Simulation summary

Compound  Symmetry  System  Theory  Remark  Result
Sr$_3$Ga$_3$Ge$_2$TaO$_{14}$  #150  indium replacing germanium (InGe), 1 in every 4 substituted  r2SCAN  -  lattice parameter a 8.447 Å; c-axis lattice parameter 5.136 Å; average distance from the impurity site to the 4 nearest atoms 2.020 Å; relative change in mean atomic volume 1.576 %
Sc$_3$GaN$_4$  #215  -  PBEsol  -  median optical transition energy E$_{med}$ 5.532 eV; mixing enthalpy with respect to F$\bar{4}$3m ScN and F$\bar{4}$3m GaN 67.09 meV atom⁻¹
LaCrP$_2$O$_8$  #147  -  WC  -  highest spin magnetic moment among all atomic sites 2.745 Bohr magnetons
Y3NbO7  C2221  neutral Nb vacancy, 44-atom cell  ωB97X  doubtful  calculated largest energy gap near the Fermi level 4.832 eV
Sr$_2$MgRh$_4$Ge$_3$  #21  gallium replacing germanium (GaGe) (4-fold site), 1 in every 9 substituted  r2SCAN+SOC  -  density of states N(E) averaged over approximately E$_F$ ± 0.4 eV 0.390 states/eV per atom
Zr$_4$SnSe$_5$Te$_5$  #156  bismuth replacing tellurium (BiTe) (site 5 of 5), 1 in every 15 substituted  r2SCAN  -  density of states N(E) averaged over approximately E$_F$ ± 0.4 eV 0.263 states/eV per atom
TiCoPtGa  #119  (100) surface, t$_{film}$ = 3.9 Å  LDA  doubtful: it includes the strain energy of another functional's geometry  surface energy 2.45 J m-2
LaYSeS  #160  (11$\bar{2}$0) surface, t$_{film}$ = 8.0 Å  r2SCAN+SOC  -  workfunction 2.46 eV
Sc4In2O  I4/mmm  (001) surface, 22.6 Å film  vdW-DF  -  density of states N(E) averaged over approximately E$_F$ ± 0.2 eV 0.576 states/eV per atom
SrPd$_4$In  #216  -  PBEsol  -  density of states N(E) averaged over approximately E$_F$ ± 0.4 eV 0.446 states/eV per atom; Hill-averaged shear modulus G$_H$ 37.17 GPa; E$_{VRH}$ 100.8 GPa; C11 159.5 GPa; C12 95.45 GPa; C44 41.04 GPa
YbAl$_2$  #227  neutral interstitial oxygen (O$_{\mathrm{i}}$), Yb-rich limit, 24-atom supercell  MACE-MPA-0 (machine-learned potential)  -  formation energy -4.44 eV
PdCuIn4  I422  neutral N interstitial, 24-atom cell  HSE06  doubtful  density of states N(E) averaged over approximately E$_F$ ± 0.4 eV 0.280 states/eV per atom
Au2InSb  Pm  -  PBEsol  -  volumetric mass density 12.26 g/cm^3; average nearest-neighbour interatomic distance 2.797 Å; average distance from Sb to its 6 nearest neighbors 2.871 Å; average distance from In to its 6 nearest neighbors 2.870 Å
Sc$_2$SbS  #166  tellurium replacing sulfur (TeS), 1 in every 7 substituted  r2SCAN-L  -  density of states N(E) averaged over approximately E$_F$ ± 0.4 eV 0.468 states/eV per atom
LaAuCuGa$_2$  #129  (110) surface, t$_{film}$ = 4.3 Å  PBEsol  -  density of states N(E) averaged over approximately E$_F$ ± 0.2 eV 0.785 states/eV per atom
InGa$_4$AlSb$_6$  #3  neutral antimony monovacancy (VSb) (next to 1 Al, 2 Ga and 1 In), 24-atom supercell  r2SCAN  -  calculated electronic gap between occupied and empty levels 0.000 eV